Calculated properties

Task: estimate the r²SCAN with HSE06 band edges result for the O_i defect in Ba2SrSeO6 [Fm-3m, no. 225] (remark: further charges may be stable).
Answer: no. of unpaired e⁻ (charge 0) 0.00, no. of unpaired e⁻ (charge -1) 1 and no. of unpaired e⁻ (charge -2) 0.00

Q: What does r²SCAN with HSE06 band edges give for the Zr_Ac defect in TmAcWO6 [P312, no. 149] (remark: further charges may be stable)?
A: The no. of unpaired e⁻ (charge +1) is 0.00 and the no. of unpaired e⁻ (charge 0) is 1.

Q: What does r²SCAN with HSE06 band edges give for the Y_i defect in hexagonal YInO3 [P63cm, no. 185] (remark: further charges may be stable)?
A: The no. of unpaired e⁻ (charge +3) is 0.00 and the no. of unpaired e⁻ (charge +2) is 1.

Q: What does r²SCAN+rVV10 with HSE06 band edges give for the V_Rb defect in Rb2Pd3Se4 [Fddd, no. 70]?
A: The no. of unpaired e⁻ (charge 0) is 1 and the no. of unpaired e⁻ (charge -1) is 0.00.